Simulation summary

| crystal | space group | method | remark | result |
|---|---|---|---|---|
| B2NP | No. 31 | OFR2 | - | hole mass (harmonic mean over directions) 0.369 m_e |
| ordered ZrI0.5Cl0.5Br2 | No. 6 | rVV10 | without LO-TO splitting | highest zone-center phonon frequency 286 cm-1 |